monoclinic K2Zn(NH2)4 (potassium amidozincate) (P21/c); r²SCAN; hole polaron level above the VBM 1.77 eV; self-trapping energy for holes 0.76 eV
tetragonal AsInS4 (I-4); r2SCAN+rVV10; hole polaron level above the VBM 0.52 eV; self-trapping energy for holes 0.03 eV